Crystal  Case  Theory  Remark  Bader charge of the reacting O atom at the transition state [e]  Bader charge of the reacting H atom at the transition state [e]  Bader charge of the reacting N atom at the transition state [e]
a-HfO2 (6.7 OH/nm²)  reaction Hf(NMe2)4 → HfC8H24N4(H)* (in which the surface's O-H bond parts, with what it took from the surface in brackets; Hf(NMe2)4 = tetrakis(dimethylamido)hafnium) at a full inhibitor layer of benzotriazole (bound by benzotriazole + OH* → C6H4N3* + H2O; 4.2 per nm²), 1.19 nm² supercell  r2SCAN+rVV10  one patch of a glass that a learned potential made; the inhibitors move aside, over an unknown barrier  -1.33  0.60  -1.23